Compound  Space group  System  Method  Remark  Result
clean W(110)  -  reaction Mo(NtBu)2(NMe2)2 → Mo(NtBu)2(NMe2)* + NMe2* (Mo(NtBu)2(NMe2)2 = bis(tert-butylimido)bis(dimethylamido)molybdenum) at a full inhibitor layer of bis(dimethylamino)dimethylsilane (bound by SiMe2(NMe2)2 → SiC4H12N* + C2H6N*; 1.3 per nm²), supercell area 1.48 nm², p_gas = 10 Pa  transition-state theory on r2SCAN+rVV10  not checked against measurements; a product has no bond to the surface, and might desorb; the inhibitors move aside, over an unknown barrier; with estimated vibrations  log10 of the net rate per site in s⁻¹, ignoring competing reactions (150 °C) -34.7; log10 of the net rate per site in s⁻¹, ignoring competing reactions (250 °C) -29.3; log10 of the net rate per site in s⁻¹, ignoring competing reactions (350 °C) -25.6
amorphous InGaZnO4 cooled from the melt at 270 K/ps  -  O atom (bonded to 2 Ga and 1 Zn; 2.20 Å from the defect) at interstitial H (charge -1; as a hydroxyl; nearest metals Zn at 2.4 Å, Zn at 2.5 Å, In at 2.7 Å, In at 2.8 Å and Ga at 3.2 Å)  HSE06 on r2SCAN geometries  such values missed their lab check; a learned potential made the glass; metals trap two of the electrons, and in HSE06 such forms are almost never as stable as charge +1  quadrupole coupling C_Q of ¹⁷O -4.97 MHz
gas-phase dissociation ZnHPh⁻ → ZnH⁻ + Ph  -  -  ωB97M-V//ωB97X-D3(BJ)  not checked against measurements; the ion is at best metastable  dissociation energy at 0 K 2.48 eV
wurtzite-structure Al0.75Sc0.25N with 12.5% of its cation sites occupied by B  -  zero stress, one Al30Sc12B6N48 SQS supercell, coherent switching path through the planar layered-hexagonal structure  GGA-PBEsol  not checked against measurements  switching barrier 151.4 meV per formula unit; energy of the reversed state relative to the start, with the dopants left in place 12.0 meV per formula unit
gas-phase dissociative ionization e⁻ + MoO2Me → Mo(O)Me + O⁺ + 2 e⁻  -  -  r2SCAN-D4//ωB97X-D3(BJ)  not checked against measurements  thermochemical threshold energy at 0 K 20.45 eV
yttrium-doped tetragonal ZrO2 (space group P42/nmc) with Y on 6.25% of its cation sites and compensating vacancies on 1.56% of its O sites  -  coherent with the (111) plane of the polar phase at +2% biaxial strain, in its own most stable orientation, one SQS supercell (Zr30Y2O63)  GGA-PBEsol  the same calculation in r2SCAN+rVV10 missed its lab check; the tetragonal cell is distorted, and is tetragonal only on average  energy relative to the polar Pca21 film -10.2 meV per formula unit
the aqueous equilibrium [NbO(OH)3(H2O)2] + C6H6O2 ⇌ [NbO(C6H5O2)(OH)2(H2O)] + 2 H2O  -  ligand, in any protonation state: catecholate  PBE0-D3(BJ)/SMD//B3LYP-D4 with 12 explicit outer waters  not checked against measurements, and ωB97M-V/SMD's mean absolute error on binding constants is 1.8 log units  log10 of the equilibrium constant at 25 °C 6.4
amorphous SiO2 surface at a coverage of 4.1 Si-CH3 groups per nm²  -  surface O atom (bonded to 2 Si, and to Al of the adsorbate; 2.3 Å below the adsorbate-free surface's top heavy atom) beside intact adsorbed AlMe2(OiPr), surface concentration Γ = 0.69 nm⁻²  HSE06 ΔSCF on r2SCAN+rVV10 geometries  its lab check passed, but had no case like this; one small patch, and a learned potential made the glass  core-level O 1s binding energy (from the vacuum level of the adsorbate-free surface, calibrated to one measured line) 537.24 eV; core-level O 1s binding-energy shift (relative to the substrate's own line) -0.04 eV
amorphous indium gallium zinc oxide with an atomic ratio of In:Ga:Zn = 2:1:2  -  Zn atom (bonded to 4 O at 1.90 to 2.06 Å), pristine structure from quench run 4  r2SCAN with semicore states  such values missed their lab check; a learned potential made the glass  quadrupole coupling C_Q of ⁶⁷Zn 20.9 MHz
amorphous In-Ga-Zn oxide (In:Ga:Zn = 5:1:6)  -  O atom (bonded to 2 In and 2 Zn; 3.92 Å from the defect) at interstitial H (charge +1; as a hydroxyl; nearest metals Zn at 2.2 Å, Zn at 2.5 Å, In at 2.6 Å, In at 2.7 Å and Ga at 2.9 Å)  r²SCAN  not checked against measurements; a learned potential made the glass; without the cell's charged background, about 0.2 eV higher per unit of positive charge; with the core hole its sign may differ  initial-state O 1s binding-energy shift (relative to its element's mean in the defect-free film) 0.13 eV; initial-state O 1s binding-energy shift (relative to the same atom without the defect) 0.11 eV
ZnO (P63mc) with Si on 2.08% of the Zn sites (8.8×10²⁰ cm⁻³)  -  periodic array of neutral dopants, at the undoped r2SCAN lattice, no spin-orbit coupling  TASK on r2SCAN geometries  the same calculation in HSE06 missed its lab check  optical effective mass along c (undoped host with as many electrons in rigid bands) 0.491 m_e; optical effective mass perpendicular to c (undoped host with as many electrons in rigid bands) 0.513 m_e
the reaction CH3CC* → CH2CC* + H* on Al-terminated RuAl(100)  -  -  harmonic transition-state theory on RPBE//rev-vdW-DF2  -  log10 of the forward rate constant in s⁻¹ (200 °C) -5.4; log10 of the forward rate constant in s⁻¹ (300 °C) -2.4; log10 of the forward rate constant in s⁻¹ (400 °C) -0.3; log10 of the backward rate constant in s⁻¹ (300 °C, per site at unit coverages) 0.9
a free-standing (0001) film of 10 cation layers cut from wurtzite (P63mc) ZnO  -  bare  r2SCAN+rVV10  not checked against measurements; the relaxation didn't fully converge; includes the effect of the field from its faces' net charge  excess stress per face along the cell's 3.23 Å edge (positive if tensile) -3.63 N/m; excess stress per face perpendicular to the cell's 3.23 Å edge (positive if tensile) -3.74 N/m; magnitude of the shear excess stress per face along the cell's 3.23 Å edge 0.09 N/m
amorphous ternary oxide containing indium and gallium in a mole ratio of 1 to 5  -  O atom (bonded to 3 Ga at 1.87 to 1.98 Å) (the higher in coupling of 2 such), pristine structure from quench run 1  HSE06 on r2SCAN geometries  such values missed their lab check; a learned potential made the glass  quadrupole coupling C_Q of ¹⁷O 7.26 MHz
amorphous indium gallium zinc oxide with an atomic ratio of In:Ga:Zn = 2:1:1  -  In atom (neighbours O at 2.10, 2.13, 2.15, 2.22 and 2.23 Å; nearest metal Ga at 2.99 Å; 4.42 Å from the defect) at an O vacancy (charge +1; the missing O was bonded to 3 In; nearest metals In at 1.8 Å, In at 2.1 Å, In at 2.3 Å, In at 3.1 Å and Ga at 3.3 Å)  r²SCAN  not checked against measurements; a learned potential made the glass; it may ionize in a larger cell; this method's Ga and In couplings were 30 to 70% too small in two measured radicals; the isotropic part lacks core polarization; this form is never the stable one in HSE06  isotropic ¹¹⁵In hyperfine coupling 342 MHz; principal ¹¹⁵In hyperfine value (smallest in size) 335 MHz; principal ¹¹⁵In hyperfine value (middle in size) 335 MHz; principal ¹¹⁵In hyperfine value (largest in size) 355 MHz
amorphous ternary oxide containing indium and gallium in a mole ratio of 3 to 1  -  O atom (bonded to 4 In; 3.47 Å from the defect) at an O vacancy (charge 0; the missing O was bonded to 3 In and 1 Ga; nearest metals Ga at 1.6 Å, In at 1.9 Å, In at 2.4 Å, In at 2.5 Å and In at 3.7 Å)  r²SCAN  not checked against measurements; a learned potential made the glass; with the core hole its sign may differ  initial-state O 1s binding-energy shift (relative to its element's mean in the defect-free film) 0.09 eV; initial-state O 1s binding-energy shift (relative to the same atom without the defect) -0.10 eV
β-Si3N4  P63/m  vacancy of N next to a vacancy of Si, on the N site with 3 Si neighbours at a mean 1.74 Å, net spin 0 μB at charge -1 and 1 μB at charge -2, in a metastable form at charge -2  DD-r2SCAN  one charge is never the lowest (negative U)  mass-weighted displacement ΔQ between the charge states (-1/-2) 4.28 amu^½ Å; largest displacement of an atom between the charge states (-1/-2) 0.95 Å
added Li atom in a-ZnSnO3  -  charge q = +1, average of all cells  r²SCAN  a learned potential made the glass  Bader charge of Li (at the transition state of migration) 0.89 e; net spin moment (at the transition state of migration) 0 μB; distance from Li to its nearest atom (at the transition state of migration) 1.77 Å; strain energy of the glass (at the transition state of migration) 1.31 eV
bare, unpassivated (0001) surface of the α polymorph of Al2O3  -  surface O atom (bonded to 3 Al, and to Ti of the adsorbate; 0.1 Å below the adsorbate-free surface's top heavy atom; O-Al 1.82 to 2.07 Å, O-adsorbate Ti 1.96 Å; one of 2 alike) beside intact adsorbed TiCl4, surface concentration Γ = 0.73 nm⁻²  r2SCAN ΔSCF on r2SCAN+rVV10 geometries  its lab check passed, but had no case like this; partly dissociated, with a bond stretched by over 18%  core-level O 1s binding energy (from the vacuum level of the adsorbate-free surface, calibrated to one measured line) 536.40 eV; core-level O 1s binding-energy shift (relative to the substrate's own line) 1.06 eV; initial-state part of the O 1s shift (relative to the substrate's own line) 1.42 eV; final-state (screening) part of the O 1s shift (relative to the substrate's own line) -0.36 eV
IrAl  Pm-3m  free-standing 0.48 nm diameter [100] nanowire, 4 atoms per repeat, as Al2Ir2  RPBE on rescaled r2SCAN geometries  not checked against measurements  excess energy over the bulk crystal (0 K) 1.667 eV/atom; excess energy per nominal surface area (0 K) 2.32 J/m²
gaseous MoO2Cl(NEt2)⁺  -  doublet, cation of: chloro(diethylamido)dioxomolybdenum  ωB97X-D3(BJ)  the ion is at best metastable  highest Hirshfeld spin population on one O atom 0.06; Hirshfeld spin population on the Cl atom 0.01; Hirshfeld spin population on the diethylamido ligand 0.93
1L-MoS2 after adsorption of 1.4 F/nm²  -  surface area of 1.40 nm² per cell  r2SCAN+rVV10  -  shift of the vacuum level from the unmodified surface (against the potential deep in the slab) 0.22 eV
α-tellurium dioxide  -  Na interstitial (Na_i)  r²SCAN  this charge state isn't settled  distance from the Na atom to its nearest neighbour, O (charge -1) 2.15 Å
MoCl4 + Cl⁺ + 2e⁻ channel in the electron ionization of gas-phase MoCl5  -  -  PBE0-D3(BJ)//ωB97X-D3(BJ)  not checked against measurements  thermochemical threshold energy at 0 K 14.83 eV
Ca + Sr system (two neutral atoms in free space)  -  pair energy minus the sum of the isolated-atom energies, lowest state found  scalar-relativistic ωB97M-V  not checked against measurements  interaction energy (1.2 Å apart) 69.28 eV; interaction energy (1.3 Å apart) 49.28 eV; interaction energy (1.4 Å apart) 35.59 eV; interaction energy (1.5 Å apart) 25.91 eV; interaction energy (1.6 Å apart) 19.10 eV; interaction energy (1.8 Å apart) 10.77 eV
cleavage of the Mo(C2H4)(CO)3–CO bond in gas-phase Mo(C2H4)(CO)4  -  -  r2SCAN-D4//ωB97X-D3(BJ)  not checked against measurements  bond dissociation energy at 0 K 1.72 eV
gaseous Rh(NMe2)⁻  -  doublet, anion of: (dimethylamido)rhodium  ωB97X-D3(BJ)  -  Rh-N distance 1.984 Å
Br(ads) on Mo(110) predosed with Br to 3.6 atoms per nm²  -  in-plane cell area 1.12 nm²  r2SCAN+rVV10//rev-vdW-DF2  the same calculation in rev-vdW-DF2 missed its lab check on clean surfaces  adsorption energy (negative if bound) -4.05 eV; change in adsorption energy from the clean surface (positive if weaker) 0.19 eV
amorphous In-Ga-Zn oxide (In:Ga:Zn = 4:1:1)  -  O atom (bonded to 2 In and 1 Ga; 3.95 Å from the defect) at an O vacancy holding one H (charge -1; as H on metal; the missing O was bonded to 3 In and 1 Ga; nearest metals In at 1.6 Å, In at 1.7 Å, In at 2.5 Å, In at 3.3 Å and In at 3.4 Å)  r²SCAN  not checked against measurements; a learned potential made the glass; it may ionize in a larger cell; metals trap two of the electrons, and in HSE06 such forms are almost never as stable as charge +1; without the cell's charged background, about 0.2 eV higher per unit of positive charge; with the core hole its sign may differ  initial-state O 1s binding-energy shift (relative to its element's mean in the defect-free film) -0.33 eV; initial-state O 1s binding-energy shift (relative to the same atom without the defect) -0.56 eV
cubic diamond (carbon)  -  substitutional Cu impurity (Cu_C), total magnetic moment 2 μB for q = +1 and 3 μB for q = 0  r²SCAN  the spin is unsure; such values missed their lab check  relaxation energy (charge +1, from the geometry of charge 0) 0.13 eV; Huang Rhys factor (charge +1, from the geometry of charge 0) 2.7; effective phonon energy (charge +1, along the +1/0 configuration coordinate) 47 meV; relaxation energy (charge 0, from the geometry of charge +1) 0.15 eV; Huang Rhys factor (charge 0, from the geometry of charge +1) 3.0; effective phonon energy (charge 0, along the +1/0 configuration coordinate) 48 meV
Ga5Ca3  Cmcm  r2SCAN-optimized geometry with lattice parameters a < b < c  r2SCAN+SOC  -  ballistic conductance per area (across the (001) plane) 0.180 ×10¹⁵ S/m²; ballistic conductance per area (across the (100) plane) 0.336 ×10¹⁵ S/m²; ballistic conductance per area (across the (010) plane) 0.152 ×10¹⁵ S/m²; ballistic conductance per area (across the (110) plane) 0.315 ×10¹⁵ S/m²; ballistic conductance per area (across the (101) plane) 0.327 ×10¹⁵ S/m²; ballistic conductance per area (across the (011) plane) 0.166 ×10¹⁵ S/m²
gas-phase reaction RhH(PF3)4 → RhH(PF3)3 + PF3  -  -  optB88-vdW//PBE0-D3(BJ)  not checked against measurements  reaction enthalpy at 298 K 111.2 kJ/mol